BaTi12Se16 [P-1] by HSE → calculated bandgap 0.54 eV
IrPt₃B₂ [C2/m], recoil-free γ-ray resonance absorption by iridium-193 by r²SCAN → quadrupolar splitting for Ir -2.88 mm/s, EFG Vzz (Ir) -18.7 ×10²¹ V/m², Ir quadrupolar asymmetry parameter ηQ 0.01
YInSe3 [P3m1] by r²SCAN+rVV10 → u_rms of Y along c at 298 K 0.126 Å, r.m.s. amplitude of thermal vibration of Y transverse to the c-axis at T = 298 K 0.093 Å, u_rms of In along c at 298 K 0.118 Å, r.m.s. amplitude of thermal vibration of In transverse to the c-axis at T = 298 K 0.114 Å, u_rms of Se along c at 298 K 0.113 Å, r.m.s. amplitude of thermal vibration of Se transverse to the c-axis at T = 298 K 0.107 Å
Li₅ReO₆ [C2/m], Zn dopant on a Li site, Wyckoff position 4g (0, 0.32, 0) by r²SCAN with HSE06 band edges (remark: further charges may be stable) → (0/+1) thermodynamic transition level below the conduction band edge 0.82 eV
γ-In2Se3 [P61], electrons by r²SCAN + spin-orbit coupling → thermopower at 300 K for a doping level of 1e+20 cm⁻³ -25 uV/K
HgNiPuO₆ [C2/c] by r²SCAN+U → EFG Vzz (Hg) -55.3 ×10²¹ V/m², Hg quadrupolar asymmetry parameter ηQ 0.36, magnitude of the Hg quadrupole coupling constant 518 MHz, highest-frequency Hg NQR line 265 MHz
Li on top of Ga₂AsSb (001) by r²SCAN with HSE06 band edges (remark: this method failed a lab check: a barrier's change between two contacts on one III–V crystal; this method failed a lab check: a barrier's change between two nitrides or other such compounds on Si or Ge) → n-type Schottky barrier height -0.38 eV
Na₂MnIr₂S₆ [C2/m], recoil-free γ-ray resonance absorption by iridium-193 by r²SCAN → quadrupolar splitting for Ir 1.10 mm/s, EFG Vzz (Ir) 7.06 ×10²¹ V/m², Ir quadrupolar asymmetry parameter ηQ 0.28
Sc₂O₂Se [P6₃/mmc] by r²SCAN + spin-orbit coupling → intrinsic carrier density at 600 K 1.6e+14 cm⁻³
ZrIrAl₅ [P4/mmm] by r²SCAN → magnitude of the Ir quadrupole coupling constant 153 MHz, highest-frequency Ir NQR line 76.3 MHz
Y₆BS₅ [C2/m] by r²SCAN → lowest plasmon frequency 12.92 eV
Y₃PtAgAuIn₃ [P-6] by r²SCAN → EFG Vzz (Au) 25.6 ×10²¹ V/m², Au quadrupolar asymmetry parameter ηQ 0.00, magnitude of the Au quadrupole coupling constant 339 MHz, highest-frequency Au NQR line 169 MHz
V2IrN [R-3m] by r²SCAN → magnitude of the Ir quadrupole coupling constant 272 MHz, highest-frequency Ir NQR line 136 MHz
La₂RhIrAl₄ [Amm2], recoil-free γ-ray resonance absorption by iridium-193 by r²SCAN → quadrupolar splitting for Ir 4.80 mm/s, EFG Vzz (Ir) 30.5 ×10²¹ V/m², Ir quadrupolar asymmetry parameter ηQ 0.35
NbRhPdAu [I-4m2], recoil-free γ-ray resonance absorption by gold-197 by r²SCAN → quadrupolar splitting for Au -1.46 mm/s, EFG Vzz (Au) -13.7 ×10²¹ V/m², Au quadrupolar asymmetry parameter ηQ 0.00
CoNi2PtN [P4/mmm] by r²SCAN + spin-orbit coupling → Co orbital moment for magnetization along the c axis 0.036 μ_B, Co orbital moment for magnetization along [110] 0.051 μ_B, Ni orbital moment for magnetization along [110] 0.011 μ_B